formula; space group; system; theory; remark; result
MnC2O6; R-3; freestanding sheet, 4 layers; MS-B86bl; -; EA 5.60 eV
Co3PtNi2; P3m1; (11-20) surface, 6.4 Å film; HSEsol; -; net magnetization 1.37 Bohr magnetons per atom
ordered PbSe0.75Te0.25; Fmmm; -; HSE06; -; "unit cell dimension a 8.843 Å; unit-cell parameter b 12.52 Å; c 17.73 Å; D_calc 8.079 g/cm³; mean nearest-neighbour distance 3.095 Å; average nearest-neighbor distance around Se (CN = 6) 3.112 Å"
Nb2Cu3O8; P-1; point defect Ge_Nb, 1 in 4; HSE06; not the ground state; "D(E) averaged from about 0.4 eV below to about 0.4 eV above E_F 0.028 states/eV per atom; DOS spin polarization near E_F 96.74 %; net spin magnetization integrated over the cell 5 μ_B; maximum local spin moment 0.760 μ_B"
Ga4InYN6; Cm; point defect C_N (site 3 of 4), 16.7% C; PBEsol; -; "unit cell dimension a 5.864 Å; unit-cell parameter b 10.21 Å; c 5.223 Å; mean distance between the dopant and its 4 nearest neighbours 2.186 Å; relative change in volume per atom 1.371 %"
VNbI6; P-31m; neutral vanadium antisite on the iodine site, 24-atom cell; N12; -; "net spin magnetization integrated over the cell 6.01 μ_B; maximum local spin moment 2.272 μ_B"
InPd9Nb2; P4/mmm; point defect Pt_Pd (site 4 of 4), 1 in 18; r2SCAN; -; D(E) averaged from about 0.4 eV below to about 0.4 eV above E_F 0.734 states/eV per atom
cobalt phosphoselenide (100); P21/c; 11.1 Å film; r2SCAN+rVV10; -; EA 4.68 eV
Al3Ni2CoZr3; P-62m; -; HSE06; -; B_0 150 GPa
YAuCuIn; -; (110) film, about 10 Å thick, with Ag for the outermost Au; HSE06; -; E_vac − E_F 3.93 eV
Ga4PdRh3La2; C222; point defect Sn_Ga (site 1 of 3), 1 in 12; PBEsol; -; D(E) averaged from about 0.4 eV below to about 0.4 eV above E_F 0.636 states/eV per atom
ZnCd5S3Se3; R3; point defect V_Se^0 (site 1 of 3), 24-atom cell, from the pure elements; vdW-DF-cx; -; E_form 2.43 eV
Ga5NiPdSr; Imm2; -; PBEsol; -; cell volume per atom 17.7 Å3/atom
RuCa2Si2 (010); C2/m; 8.5 Å film; r2SCAN; -; D(E) averaged from about 0.2 eV below to about 0.2 eV above E_F 0.420 states/eV per atom
Pt7PdW2Mo2; Pmm2; -; PET-OMat-S (machine-learned potential); -; "polycrystalline transverse sound velocity 2.527 km/s; elastic-constant Debye temperature T_D 338.2 K"
BaH2O7Br2; C2/c; neutral Ar interstitial, 24-atom cell, from the pure elements; AM05; doubtful: it includes the strain energy of another functional's geometry; E_form 1.29 eV
CuLaMg; P-62m; -; r2SCAN+SOC; -; theoretical energy band gap 0.00 eV
CrMn2Ga; Fm-3m; neutral Mn vacancy, 32-atom cell; HLE17; doubtful; "D(E) averaged from about 0.4 eV below to about 0.4 eV above E_F 0.792 states/eV per atom; DOS spin polarization near E_F -41.40 %; net spin magnetization integrated over the cell 22.22 μ_B; maximum local spin moment 3.555 μ_B"
IrMgO4 (001); P21/c; 7.5 Å film; r2SCAN; -; surface energy σ 1.41 J m⁻²
RhKSe2 (10-10); P-3m1; 13.2 Å film; PBEsol; -; VBM depth below vacuum 3.84 eV
ZrSHCl; R3m; freestanding sheet, 2 layers; LDA; -; reciprocal of the direction-averaged inverse hole effective mass 0.612 mₑ
ZnSnO2 (001); P-1; 13.3 Å film; r2SCAN; doubtful: it includes the strain energy of another functional's geometry; surface energy σ 0.32 J m⁻²
Zn3YCa2; -; thin (110)-oriented layer, about 8 Å thick, with Ba for the outermost Ca; PBEsol; -; theoretical energy band gap 0.00 eV
Rb2Li2Zn2Te3S; C2; -; r2SCAN; doubtful; reciprocal of the direction-averaged inverse hole effective mass 0.782 mₑ
Mg3Sr2BaO6; C2; -; PBEsol; -; B_0 88 GPa
PtSnTiS6; R3; -; LDA; -; cell volume per atom 19.4 Å3/atom
NiMo9Si6; C2; point defect V_Si^0 (next to 9 Mo and 1 Ni), 32-atom cell, from the pure elements; SOGGA11; doubtful: it includes the strain energy of another functional's geometry; E_form 2.34 eV
IrFe2 (100); C2/m; 12.5 Å film; r2SCAN; -; surface energy σ 2.82 J m⁻²
HfPd6Zn5; Cmmm; (010) surface, 12.0 Å film; PBEsol; -; E_vac − E_F 4.55 eV
ScInCr2O8; P-3m1; -; SCAN; -; optical transition energy (median) 5.278 eV
InBa3Se4Cl; I4/mcm; point defect V_Ba^0 (9-fold site), 36-atom cell; r2SCAN; -; "mean radial displacement of the defect's first coordination shell (positive outward) 0.069 Å; largest host-atom relaxation distance 0.230 Å"
nickel(II) pyrovanadate; C2; -; HSE06; -; "net spin magnetization integrated over the cell 12 μ_B; maximum local spin moment 1.743 μ_B"